formula  space group  system  functional  calculated energy gap [eV]  observed
Mn-V compound MnV<sub>2</sub>  I4<sub>1</sub>/amd  -  WC  0.00  -
K<sub>2</sub>GeCl<sub>6</sub>  I4/m  -  HISS  3.95  -
Rb<sub>2</sub>SCl<sub>6</sub>  Fm-3m  uniaxial strain ε = +0.5% along [111]  PBEsol+D3(BJ)  1.93  -
La2ZnCu3  Pmm2  -  DFT-HSE06  0.00  -
SnPb3Se2Te2  R3m  -  HISS  0.78  -
KRhO<sub>2</sub> (potassium rhodium oxide)  P-3m1  -  DFT-r2SCAN  1.92  -
InGa<sub>3</sub>AsSb<sub>3</sub>  R3m  -  r2SCAN+D3(BJ)+SOC  0.00  -
orthorhombic HgO  -  -  HISS  3.24  band gap = 2.21 eV (300 K)
TiWCAs  P63mc  -  r2SCAN+SOC  0.00  -
CuSeO3  P-1, #2  with the lattice vectors of AgSeO3  HSE06+D3(BJ)  2.75  unstrained CuSeO3 (phase not stated): band gap = 3.9 eV
Ca-Ir-Sn compound CaIrSn  P4/nmm  -  WC  0.00  -
MgLa2TiO6  C2/m  +2.4% uniaxial strain along [001], other dimensions held  DFT-HSE06  4.84  -